Simulation summary

silicon (100) surface in the 2×1 reconstruction with one chlorine atom bonded to each dimer atom, C atom (in C4H10Ga; bonded to 3 H and C; one of 2 alike) of reacted GaEt3 (split into C4H10ClGa (with Cl from the slab, with no bond to the surface) and C2H5 (on Si)), coverage 0.85 per nm²
functional: r2SCAN ΔSCF on r2SCAN+rVV10 geometries
remark: not checked against measurements; other products may be lower
core-level C 1s binding-energy shift (relative to C bonded to 3 H and C in gaseous GaEt3): -0.81 eV
initial-state part of the C 1s shift (relative to C bonded to 3 H and C in gaseous GaEt3): 0.28 eV
final-state (screening) part of the C 1s shift (relative to C bonded to 3 H and C in gaseous GaEt3): -1.09 eV